orthorhombic zirconium dioxide (ZrO2) [Pca2_1], As interstitial (As_{i}) / r2SCAN with HSE06 band edges (remark: a lower state may be missing; such peaks were too low in GaN) / emission peak if radiative (electron capture at charge +2): 1.75 eV